Calculated properties

Pt6SiGe3 (C2/m) | DFT (PBEsol) | density of states within about 0.4 eV of the Fermi level 0.351 states/eV per atom | energy of mixing from Pt3Ge2 and Pt3Si2 in the Cmcm structure 6.230 meV/atom
WMo2 (Fmmm), (001) surface, 13.4 Å film | DFT (PBE) | mean distance to the nearest neighbour 2.691 Å | distance between the film's outermost nuclei 11.03 Å | shortest distance between two atoms 2.666 Å
orthorhombic Ba₂CoO₄ (Pnma, no. 62), neutral Oᵢ center, simulation box of 28 atoms | r2SCAN meta-GGA (remark: not the ground state) | largest shift of a host atom 0.679 Å
trigonal Si₃GeSn₂ (P3m1, no. 156), (112̄0) surface, 8.3 Å thick hydrogen-passivated film | DFT (PBEsol) | electron affinity 3.45 eV
LaSiGeTaO8 (I-4m2) | r2SCAN+D3(BJ)-ATM | bulk modulus 202 GPa
rhombohedral NaSbSeTe (R3m, no. 160), (112̄0) surface, 4.2 Å slab | MACE-MPA-0 (machine-learned potential) | surface energy 0.17 J/m2
In₈Te₄SeS₃, nanosheet | r2SCAN meta-GGA (remark: doubtful: it includes the strain energy of another functional's geometry) | energy of mixing from In2TeSe and In2TeS as such sheets -0.390 meV/atom
rock salt titanium nitride, (001) surface, 14.9 Å slab | DFT (PBEsol) (remark: doubtful: it includes the strain energy of another functional's geometry) | surface energy 1.59 J/m2